First-principles data

Mg2SeTe (space group R3m) by DFT (PBEsol) => calculated energy gap 1.66 eV
SrPbTi2O6 (space group Pmm2) by SevenNet-0 (machine-learned potential) => E_f -2.77 eV atom⁻¹
Mg2CdHgTe4 (space group Cm) by GLLB-SC => hole effective mass (harmonic mean over directions) 0.312 m_0
cesium hexafluorobismuthate (space group R-3) by DFT (PBE) => calculated lowest direct bandgap 3.355 eV